Calculated properties

DFT-HSE06 predicts that Zn7Ba6F26 (space group C2/m) has a calculated smallest direct gap of 7.16 eV. DFT-r2SCAN gives a Ti6ON2(013) slab (space group Pnnm) an electron work function of 3.1 eV. DFT-r2SCAN predicts that BiNbTi2 (space group P42/mmc) has a K_0 of 127 GPa. DFT-r2SCAN predicts that the (0001) surface of La2Zn17 (space group R-3m) has an adsorption energy of intact N2 (r²SCAN) of -0.32 eV.